Calculated properties

PBEsol on HSE06 geometries gives a Si vacancy with added 3 H (charge 0; spin moment 1 μB; 2.9 Å into the Si0.75Ge0.25 from the Si0.75Ge0.25/SiO2 interface at the channel's upper face; nearest its centre are H at 1.0 Å, H at 1.2 Å and H at 1.2 Å) in a stack of HfO$_2$/SiO$_2$ on strained Si$_{0.75}$Ge$_{0.25}$(001) with the in-plane lattice constant of Si (remark: atoms' shifts narrowly missed their lab check; one small model of the interface; the alloy is an ordered stand-in) a defect-induced Ge 2p core-level binding-energy shift without final-state effects, for an individual atom 3.9 Å from the defect centre of -0.03 eV, a defect-induced Si 2p core-level binding-energy shift without final-state effects, for an individual atom 3.9 Å from the defect centre of 0.04 eV, an average initial-state Si 2p BE shift due to the defect for 2 atoms 4.0 Å from its center of -0.06 eV, a defect-induced Ge 2p core-level binding-energy shift without final-state effects, for an individual atom 4.1 Å from the defect centre of -0.02 eV, an average initial-state Si 2p BE shift due to the defect for 3 atoms 4.1 Å from its center of -0.07 eV and a defect-induced Si 2p core-level binding-energy shift without final-state effects, for an individual atom 4.3 Å from the defect centre of -0.12 eV.